First-principles data

formula  symmetry  case  method  density of states within about 0.2 eV of the Fermi level [states/eV per atom]
Y-Ni-Zn compound Y3Ni2Zn  #123  -  HISS  0.562
BaYZn2Ge2  P-3m1  (11-20) surface, 6.4 Å film  PBEsol  0.436
rock-salt ThC  Fm-3m  (001) surface, 10.6 Å film  r2SCAN+SOC  0.248
Y5SiSe4  #87  -  r2SCAN  0.403